First-principles data

At the PBEsol on r²SCAN+rVV10 geometries level, Ta/N co-doped BaZrO₃ perovskite (1 Ta replacing Zr and 1 N replacing O per 8 f.u.) (lowest arrangement found, stress-free, space group P4, pseudocubic axes a ≤ b ≤ c) (remark: not checked against measurements; its symmetry isn't settled) shows an a-axis Born effective charge averaged over the N atoms of -2.23 e, a ⟨Z*bb⟩ of N of -2.23 e and a Born effective charge along c averaged over all N ions of -6.05 e.